Within DFT (r2SCAN), Ca$_{3}$Ag$_{4}$Zn$_{4}$ (C2/m) is found to have a volume-normalized absorption cross section of a small nanosphere in water (400–700 nm) of 25 μm²/μm³ and a volume-normalized absorption cross section of a small nanosphere in water (700–1350 nm) of 2.9 μm²/μm³.
Within r²SCAN+rVV10, NaYZnCl6 (P-31c) is found to have a V$_{zz}$ at the Zn nucleus of -0.21 ×10²¹ V/m², a Zn quadrupolar asymmetry parameter η$_{Q}$ of 0.00, a magnitude of C$_{Q}$(Zn) of 0.614 MHz, a Zn NQR frequency ν$_{NQR}$ (highest line) of 0.184 MHz, a V$_{zz}$ at the Cl nucleus of -6.73 ×10²¹ V/m² and a Cl quadrupolar asymmetry parameter η$_{Q}$ of 0.73.
Within DFT (r2SCAN), Ta$_{6}$RuRh$_{5}$ (Immm) is found to have a formation energy of -0.46 eV per atom.
Within r²SCAN+rVV10, C16H12MnN2O4 (P-1) is found to have a Néel temperature of 3.9 K, a mean-field transition temperature T$_{MF}$ of 23 K, a Weiss temperature of -22 K, a bandwidth of the spin-wave dispersion of 2.5 meV and a highest magnon speed of 1.8 km/s.
HfZr$_{2}$ (Cmcm) was studied in DFT (r2SCAN), where its atomic volume equals 23.1 Å^3/atom.
YbMgGe (Pnma) was studied in DFT (r2SCAN), where its lightness (L*) equals 76, its redness (a*) equals 0.00, its b* equals -3 and its chroma (C*$_{ab}$) equals 3.
Within DFT (r2SCAN), SrGaSn3 (C2/m) is found to have a V$_{zz}$ at the Sr nucleus of 1.77 ×10²¹ V/m², a Sr quadrupolar asymmetry parameter η$_{Q}$ of 0.77, a magnitude of C$_{Q}$(Sr) of 13.0 MHz, a Sr NQR frequency ν$_{NQR}$ (highest line) of 2.06 MHz, a V$_{zz}$ at the Ga nucleus of -4.07 ×10²¹ V/m² and a Ga quadrupolar asymmetry parameter η$_{Q}$ of 0.20.
Within DFT (r2SCAN), Y$_{2}$FeSi$_{2}$ (C2/m) is found to have a magnetization M of 0.00 μ_B/atom.
PoI$_{2}$Br$_{6}$ (C2/c) was studied in r²SCAN+rVV10, where its shortest Po–Br bond length equals 2.61 Å and its shortest I–Br bond length equals 2.70 Å.
Within DFT (r2SCAN), V$_{5}$W$_{11}$ (P4/mmm) is found to have a modulus of rigidity of 115 GPa, an elastic modulus of 305 GPa, a lateral contraction ratio ν of 0.32, a crystallographic density D$_{x}$ of 15.7 g/cm^3, a bulk modulus B of 284 GPa and a universal anisotropic index of 0.18.
Within DFT (r2SCAN), MgTa$_{2}$N$_{3}$ (P6$_{3}$/mcm) is found to have a V$_{zz}$ at the Mg nucleus of -0.01 ×10²¹ V/m², a V$_{zz}$ at the N nucleus of 0.68 ×10²¹ V/m², a N quadrupolar asymmetry parameter η$_{Q}$ of 0.78, a magnitude of C$_{Q}$(N) of 0.335 MHz and a N NQR frequency ν$_{NQR}$ (highest line) of 0.317 MHz.
BaAg2In2 (I4/mmm) was studied in DFT (r2SCAN), where its Ba 5p PDOS per atom integrated over occupied states equals 6.0, its Ba 5p-band center vs. E$_{F}$ (occupied states) equals -13.95 eV, its Ag 4d PDOS per atom integrated over occupied states equals 9.8, its Ag 4d-band center vs. E$_{F}$ (occupied states) equals -4.97 eV, its In 5s PDOS per atom integrated over occupied states equals 1.4 and its In 5s-band center vs. E$_{F}$ (occupied states) equals -5.57 eV.